Calculated properties

* La2Ni4Al3 (space group #64): r2SCAN meta-GGA density of states at the Fermi level 0.73 per eV per atom
* YAgZn4 (space group F-43m): r2SCAN meta-GGA density of states at the Fermi level 0.50 per eV per atom
* Au5In4Ga (space group #1): r2SCAN meta-GGA density of states at the Fermi level 0.33 per eV per atom
* YGa2Al (space group #62): r2SCAN meta-GGA density of states at the Fermi level 0.18 per eV per atom